Calculated properties

Ba2CoWO6 (Fm-3m), (110) surface, ending in 2 O over Ba2CoWO2 | r²SCAN+U | specific surface energy: 1.0 J/m^2
MgNi2Sn (Fm-3m), (110) surface, ending in MgNi2Sn over MgNi2Sn | r²SCAN | specific surface energy: 1.1 J/m^2